Simulation summary

Compound & Case & Functional & Remark & Initial-state Zn 1s binding-energy shift (relative to its element's mean in the defect-free film) [eV] & Initial-state Zn 1s binding-energy shift (relative to the same atom without the defect) [eV] \\
\hline
amorphous form of InGaZnO$_{4}$ & Zn atom (bonded to 4 O; 3.78 Å from the defect) at interstitial H (charge -1; as H on metal; nearest metals Zn at 1.7 Å, Ga at 1.8 Å, Zn at 2.7 Å, Ga at 2.9 Å and Zn at 3.0 Å) & r2SCAN & not checked against measurements; a learned potential made the glass; usually not the lowest form at this charge; without the cell's charged background, about 0.2 eV higher per unit of positive charge; with the core hole its sign may differ & 0.26 & 0.03 \\